Task: estimate the DFT (PBEsol) result for NbC in P-6m2.
Answer: D_calc 7.715 g cm⁻³, mean NN distance 2.254 Å, a-axis length 3.022 Å, lattice parameter c 2.855 Å and mean Nb-site bond distance (CN = 6) 2.254 Å
Experiment gives NbC (B1 (rock salt), Fm-3m) a density of 7.78 g/cm³.

Q: What does DFT (PBE) give for Mg3Au3GaSb in R3m?
A: The D_calc is 8.534 g cm⁻³, the mean NN distance is 2.742 Å, the a-axis length is 4.530 Å, the lattice parameter c is 28.10 Å and the d_avg (Mg site to first-shell neighbours) is 3.098 Å.

Q: What does DFT (PBE) give for Tl2ZnHfS4 in C2/m?
A: The D_calc is 6.837 g cm⁻³, the mean NN distance is 2.639 Å, the a-axis length is 15.16 Å, the length of lattice vector b is 3.696 Å, the lattice parameter c is 6.810 Å and the conventional-cell β is 96.37 deg.

Task: estimate the DFT (PBEsol) result for Ti2P4Te in P-6m2.
Answer: D_calc 3.451 g cm⁻³, mean NN distance 2.387 Å, a-axis length 4.328 Å, lattice parameter c 10.30 Å and mean Te-site bond distance (CN = 3) 2.499 Å

Task: estimate the DFT (PBEsol) result for KTl2AsO4 in I-42m.
Answer: D_calc 6.334 g cm⁻³, mean NN distance 2.087 Å, a-axis length 6.702 Å, lattice parameter c 6.850 Å and mean Tl-site bond distance (CN = 4) 2.660 Å

Q: What does DFT (PBEsol) give for Ga3InP4 in R3m?
A: The D_calc is 4.349 g cm⁻³, the mean NN distance is 2.371 Å, the a-axis length is 3.919 Å, the lattice parameter c is 38.57 Å and the mean In-site bond distance (CN = 4) is 2.488 Å.

Task: estimate the DFT (PBEsol) result for Ge2Au2Te5 in P3m1 (P3m1 configuration, 43% heteroatomic pairs).
Answer: D_calc 8.805 g cm⁻³ and mean NN distance 2.838 Å

Q: What does DFT (r2SCAN) give for B2 PtAl in Pm-3m?
A: The D_calc is 12.80 g cm⁻³, the mean NN distance is 2.655 Å, the a-axis length is 3.066 Å and the closest interatomic contact involving platinum is 2.655 Å.
Experimentally, PtAl (P213) has a density of 12.8 g/cm³ (X-ray).

Task: estimate the DFT (PBEsol) result for Ta2S5 in Pbam.
Answer: D_calc 4.851 g cm⁻³, mean NN distance 2.294 Å, a-axis length 5.975 Å, length of lattice vector b 15.30 Å, lattice parameter c 3.910 Å and mean S-site bond distance (CN = 2) 2.357 Å

Task: estimate the DFT (PBE) result for RuTa3O8 in Cmmm.
Answer: D_calc 9.064 g cm⁻³, mean NN distance 2.017 Å, a-axis length 6.892 Å, length of lattice vector b 6.912 Å, lattice parameter c 5.937 Å and mean Ta-site bond distance (CN = 6) 2.030 Å

Task: estimate the PBE+D3(BJ) result for InAlO3 in R3m.
Answer: D_calc 5.701 g cm⁻³, mean NN distance 1.945 Å, a-axis length 3.257 Å, lattice parameter c 18.05 Å and d_avg (O site to first-shell neighbours) 1.969 Å

Q: What does DFT (PBEsol) give for GaSn2 in Fm-3m?
A: The D_calc is 6.507 g cm⁻³, the mean NN distance is 2.942 Å, the a-axis length is 6.793 Å and the mean Ga-site bond distance (CN = 8) is 2.942 Å.